ZrS2 in R-3m, sheet, 2 layers by r2SCAN+D3(BJ)-ATM -> CBM depth below vacuum 5.4 eV
Ba3GeO in Pnma by GGA-PBEsol -> average volume per atom 30 A^3/atom
Mg2AuSn in P4/mmm, (110) surface, 6.9 Å film by HSE -> theoretical energy band gap 0.0 eV
Y3GaSe2 in Immm by r²SCAN -> theoretical energy band gap 0.0 eV
BeZn3Se4 in No. 160, (11-20)-oriented surface, 3.9 Å thick film by r2SCAN+rVV10 -> CBM depth below vacuum 3.0 eV
double perovskite Ba2DySbO6 by HSE -> density of states within about 0.4 eV of the Fermi energy 0.394 states/eV per atom, degree of spin polarisation around EF -100 %, maximum local spin moment 4.939 μ_B
Ti2VMo2 in R-3m, (0001) surface, 18.0 Å film by GGA-PBEsol -> surface energy γ 2.5 J m⁻²
Zr6AuSn in No. 200, antimony on the tin site, 1 in every 4 substituted by r2SCAN+SOC -> substitutional energy -0.3 eV
BaRuP in No. 129 by vdW-DF3-opt2 -> density of states within about 0.2 eV of the Fermi energy 0.622 states/eV per atom
HfSSe in P21/m by LDA -> average volume per atom 22 A^3/atom
V2CrMn in No. 225, neutral missing vanadium atom, 32-atom simulation cell by r²SCAN -> density of states within about 0.4 eV of the Fermi energy 0.816 states/eV per atom
Rb3TaSe2Po2 in No. 42, (110)-oriented surface, 8.5 Å thick film by HSE -> surface energy γ 0.1 J m⁻²
Cu2HgSiSeTe3 in Cm, Cd substituting for Hg, 1 in 4 by LDA (remark: doubtful: it includes the strain energy of another functional's geometry) -> substitutional energy -0.4 eV
GaAl3PSb3 in Amm2 by GGA-PBEsol -> heat of formation -0.2 eV per atom
HfSn2S3Se3 in R3, sheet, 1 layer by HSE06+BSE -> binding energy of the first direct exciton 0.600 eV, first bright exciton energy EX 1.114 eV
Hf4TeS3H4Br4 in No. 160 by DD-RSH-CAM -> theoretical energy band gap 2.9 eV
PdAg3 in Pmmn, (100) surface, 4.7 Å film by HSE -> theoretical energy band gap 0.0 eV
BaMgAl2 in No. 12 by PET-OMAD-S (machine-learned potential) -> bulk modulus 32 GPa
HfSn3S6Se2 in No. 6, neutral missing selenium atom (site 2 of 2), 24-atom simulation cell by r²SCAN (remark: doubtful) -> total magnetization of the cell 0.222 μ_B, maximum local spin moment 0.050 μ_B
ordered TaAs0.4P0.6 in No. 187, germanium on the arsenic site, 1 in every 6 substituted by GGA-PBEsol -> density of states within about 0.4 eV of the Fermi energy 0.327 states/eV per atom
Ag5In4 in No. 2, (010)-oriented surface, 9.1 Å thick film by r2SCAN+D3(BJ) -> density of states within about 0.2 eV of the Fermi energy 0.347 states/eV per atom
barium hydride chloride (BaHCl) in No. 129 by HSE -> theoretical energy band gap 4.5 eV
zinc-blende ZnPo, (110)-oriented surface, 11.1 Å thick film by HSE -> theoretical energy band gap 1.4 eV
Sc2AsTe in No. 166, (11-20)-oriented surface, 13.8 Å thick film by HSE -> theoretical energy band gap 0.0 eV